{"formula": "non-crystalline Al3O3N", "case": "reaction Al-N + NH3 → Al-NH2 + H-N of one molecule with one Al-N bond, at one 2.04 Å bond picked for a low transition state, with the attacked Al bonded to 1 O and 3 N, and the leaving N to 4 Al at angles of 107°, 110° and 112° to the bond, at the transition state", "xc": "r²SCAN+rVV10", "remark": "a learned potential made the glass; other bonds change too", "attacked-Al Bader charge [e]": 2.43, "Bader charge of the leaving nitrogen [e]": -2.21, "AIM charge on the nitrogen atom from the reactant molecule [e]": -1.56, "Bader charge q(H) of the transferred atom [e]": 0.46}